{"compound": "Mn2GaB", "space_group": "Pmn21, No. 31", "method": "DFT (PBEsol)", "density of states within about 0.2 eV of the Fermi level [states/eV per atom]": 0.582, "spin polarisation near the Fermi level [%]": 11.11, "largest spin moment on one atom [μB]": 2.197}